V6CrSi (No. 200) was studied in DFT (r2SCAN), where its shear elastic modulus equals 103 GPa and its modulus of elasticity in tension equals 261 GPa.
ThZn3 (No. 194) was studied in DFT (r2SCAN), where its shear elastic modulus equals 27.9 GPa and its modulus of elasticity in tension equals 75.8 GPa.
Within r2SCAN+rVV10, CdIn4Sb4S (No. 160) is found to have a shear elastic modulus of 21 GPa and a modulus of elasticity in tension of 55 GPa.
Within DFT (r2SCAN), delta′-Ti2N is found to have a shear elastic modulus of 114.7 GPa and a modulus of elasticity in tension of 287 GPa.
Within DFT (r2SCAN), La3Sc2Ga3O12 garnet is found to have a shear elastic modulus of 75 GPa and a modulus of elasticity in tension of 193 GPa.
Sc3ZrN4 (No. 221) was studied in DFT (r2SCAN), where its shear elastic modulus equals 177 GPa and its modulus of elasticity in tension equals 423 GPa.
A15 V3Pt (No. 223) was studied in DFT (r2SCAN), where its shear elastic modulus equals 113 GPa and its modulus of elasticity in tension equals 288 GPa.
Within r2SCAN+rVV10, MoSeS (No. 164) is found to have a shear elastic modulus of 29 GPa and a modulus of elasticity in tension of 74 GPa.